First-principles data

LaU$_{3}$As$_{4}$ (Pm$\bar{3}$m) | PBEsol | ρ: 9.851 g/cm³ | average nearest-neighbour interatomic distance: 2.896 Å | lattice parameter a: 5.792 Å | U–neighbour distance averaged over the 6 closest atoms: 2.896 Å | La–neighbour distance averaged over the 6 closest atoms: 2.896 Å